{"compound": "Sc3Pt2Zn", "space_group": "P4/mmm", "method": "DFT (r2SCAN)", "volume [Å³/atom]": 17.9}